BaPdSb2 (Cmcm), r2SCAN structure, axes a < c < b by HSE06 + Boltzmann transport with a constant mean free path (remark: not checked against measurements; without dispersion, so weakly bound layers or chains may lie too far apart) => three-axis average of the transverse orbital MR at a field-mean free path product of 100 T nm 3.7 %, three-axis average of the transverse orbital MR at a field-mean free path product of 1000 T nm 67 %, orbital LMR at B × MFP = 100 T nm (mean of three axes) 1.7 %, orbital LMR at B × MFP = 1000 T nm (mean of three axes) 24 %
LiCaSn (P-6m2), r2SCAN structure by LAK + Boltzmann transport with a constant mean free path (remark: not checked against measurements) => three-axis average of the transverse orbital MR at a field-mean free path product of 100 T nm 1.2 %, three-axis average of the transverse orbital MR at a field-mean free path product of 1000 T nm 32 %, orbital LMR at B × MFP = 100 T nm (mean of three axes) 0.18 %, orbital LMR at B × MFP = 1000 T nm (mean of three axes) 1.9 %
ZrOsGe (zirconium osmium germanide) (P-62m, no. 189), crystal structure from r2SCAN by r²SCAN + Boltzmann transport with a constant mean free path (remark: not checked against measurements) => three-axis average of the transverse orbital MR at a field-mean free path product of 100 T nm 1.6 %, three-axis average of the transverse orbital MR at a field-mean free path product of 1000 T nm 48 %, orbital LMR at B × MFP = 100 T nm (mean of three axes) 0.58 %, orbital LMR at B × MFP = 1000 T nm (mean of three axes) 11 %
Lu-Au compound Lu<sub>2</sub>Au (Pnma, no. 62), r2SCAN-relaxed structure, b < a < c by r²SCAN + Boltzmann transport with a constant mean free path (remark: not checked against measurements) => three-axis average of the transverse orbital MR at a field-mean free path product of 100 T nm 3.4 %, three-axis average of the transverse orbital MR at a field-mean free path product of 1000 T nm 71 %, orbital LMR at B × MFP = 100 T nm (mean of three axes) 1.8 %, orbital LMR at B × MFP = 1000 T nm (mean of three axes) 26 %
Rb4Au7Sn2 (R-3m), r2SCAN structure by r²SCAN + Boltzmann transport with a constant mean free path (remark: not checked against measurements) => three-axis average of the transverse orbital MR at a field-mean free path product of 100 T nm 2.0 %, three-axis average of the transverse orbital MR at a field-mean free path product of 1000 T nm 42 %, orbital LMR at B × MFP = 100 T nm (mean of three axes) 1.2 %, orbital LMR at B × MFP = 1000 T nm (mean of three axes) 31 %
Nb<sub>5</sub>Si<sub>3</sub> (niobium silicide) (I4/mcm, no. 140), crystal structure from r2SCAN by PBEsol + Boltzmann transport with a constant mean free path (remark: not checked against measurements) => three-axis average of the transverse orbital MR at a field-mean free path product of 100 T nm 3.8 %, three-axis average of the transverse orbital MR at a field-mean free path product of 1000 T nm 71 %, orbital LMR at B × MFP = 100 T nm (mean of three axes) 2.0 %, orbital LMR at B × MFP = 1000 T nm (mean of three axes) 28 %
NiAs-type BiRh, crystal structure from r2SCAN by HSE06 + Boltzmann transport with a constant mean free path (remark: not checked against measurements; the lattice has imaginary phonons at 295 K in one or more functionals) => three-axis average of the transverse orbital MR at a field-mean free path product of 100 T nm 1.1 %, three-axis average of the transverse orbital MR at a field-mean free path product of 1000 T nm 23 %, orbital LMR at B × MFP = 100 T nm (mean of three axes) 0.92 %, orbital LMR at B × MFP = 1000 T nm (mean of three axes) 14 %
1H-AlCaSi (P-6m2, no. 187), crystal structure from r2SCAN by PBEsol + Boltzmann transport with a constant mean free path (remark: not checked against measurements) => three-axis average of the transverse orbital MR at a field-mean free path product of 100 T nm 0.48 %, three-axis average of the transverse orbital MR at a field-mean free path product of 1000 T nm 20 %, orbital LMR at B × MFP = 100 T nm (mean of three axes) 0.27 %, orbital LMR at B × MFP = 1000 T nm (mean of three axes) 13 %
Hg-In compound HgIn (R-3m, no. 166), crystal structure from r2SCAN by r²SCAN + Boltzmann transport with a constant mean free path (remark: not checked against measurements) => three-axis average of the transverse orbital MR at a field-mean free path product of 100 T nm 1.1 %, three-axis average of the transverse orbital MR at a field-mean free path product of 1000 T nm 28 %, orbital LMR at B × MFP = 100 T nm (mean of three axes) 0.66 %, orbital LMR at B × MFP = 1000 T nm (mean of three axes) 21 %
LaPt<sub>2</sub>B (lanthanum platinum boride) (P6<sub>2</sub>22, no. 180), crystal structure from r2SCAN by HSE06 + Boltzmann transport with a constant mean free path (remark: not checked against measurements) => three-axis average of the transverse orbital MR at a field-mean free path product of 100 T nm 1.5 %, three-axis average of the transverse orbital MR at a field-mean free path product of 1000 T nm 50 %, orbital LMR at B × MFP = 100 T nm (mean of three axes) 0.40 %, orbital LMR at B × MFP = 1000 T nm (mean of three axes) 8.9 %
Y2Ni2In (Cmmm), r2SCAN structure, axes c < a < b by r²SCAN with spin–orbit coupling + Boltzmann transport with a constant mean free path (remark: not checked against measurements) => three-axis average of the transverse orbital MR at a field-mean free path product of 100 T nm 1.8 %, three-axis average of the transverse orbital MR at a field-mean free path product of 1000 T nm 49 %, orbital LMR at B × MFP = 100 T nm (mean of three axes) 0.69 %, orbital LMR at B × MFP = 1000 T nm (mean of three axes) 15 %
Hf3Si2 (P4/mbm), r2SCAN structure by HSE06 + Boltzmann transport with a constant mean free path (remark: not checked against measurements) => three-axis average of the transverse orbital MR at a field-mean free path product of 100 T nm 0.91 %, three-axis average of the transverse orbital MR at a field-mean free path product of 1000 T nm 31 %, orbital LMR at B × MFP = 100 T nm (mean of three axes) 0.59 %, orbital LMR at B × MFP = 1000 T nm (mean of three axes) 11 %
Y-Pd-In compound Y<sub>5</sub>Pd<sub>2</sub>In<sub>4</sub> (Pbam, no. 55), structure optimized with r2SCAN, axes chosen so that b > a > c by r²SCAN with spin–orbit coupling + Boltzmann transport with a constant mean free path (remark: not checked against measurements) => three-axis average of the transverse orbital MR at a field-mean free path product of 100 T nm 4.9 %, three-axis average of the transverse orbital MR at a field-mean free path product of 1000 T nm 100 %, orbital LMR at B × MFP = 100 T nm (mean of three axes) 1.2 %, orbital LMR at B × MFP = 1000 T nm (mean of three axes) 12 %
kingstonite (Rh3S4) (C2/m), r2SCAN structure, axes c < a < b by HSE06 + Boltzmann transport with a constant mean free path (remark: not checked against measurements) => three-axis average of the transverse orbital MR at a field-mean free path product of 100 T nm 0.53 %, three-axis average of the transverse orbital MR at a field-mean free path product of 1000 T nm 23 %, orbital LMR at B × MFP = 100 T nm (mean of three axes) 0.33 %, orbital LMR at B × MFP = 1000 T nm (mean of three axes) 16 %
α-CaGe<sub>2</sub>, crystal structure from r2SCAN by LAK + Boltzmann transport with a constant mean free path (remark: not checked against measurements) => three-axis average of the transverse orbital MR at a field-mean free path product of 100 T nm 2.9 %, three-axis average of the transverse orbital MR at a field-mean free path product of 1000 T nm 130 %, orbital LMR at B × MFP = 100 T nm (mean of three axes) 0.94 %, orbital LMR at B × MFP = 1000 T nm (mean of three axes) 20 %
Pd<sub>3</sub>B (palladium boride) (Pnma, no. 62), structure optimized with r2SCAN, axes chosen so that b > a > c by LAK + Boltzmann transport with a constant mean free path (remark: not checked against measurements) => three-axis average of the transverse orbital MR at a field-mean free path product of 100 T nm 2.7 %, three-axis average of the transverse orbital MR at a field-mean free path product of 1000 T nm 46 %, orbital LMR at B × MFP = 100 T nm (mean of three axes) 1.4 %, orbital LMR at B × MFP = 1000 T nm (mean of three axes) 26 %